{"formula": "HgCd2S3", "sg": "Imm2", "xc": "r²SCAN", "mean atomic volume [A^3/atom]": 25.6}